DFT results

Measurements on unstrained NbS2 (phase not stated) find a density of 4.4 g/cm³. r²SCAN+D3(BJ) predicts that NbS2 (space group R-3m) (-1% uniaxial strain along [11-20]) has a c-axis length of 18.16 Å, a crystal density of 4.412 g/cc, a mean NN distance of 2.469 Å, a minimum distance from S to its nearest neighbors of 2.469 Å, a maximum distance from S to its first-shell neighbors of 2.474 Å and an average transverse strain of 0.212 %.